tetragonal GaPtLaZn$_2$ in I4mm, #107 was studied in rVV10, where its energy of formation equals -0.65 eV/atom.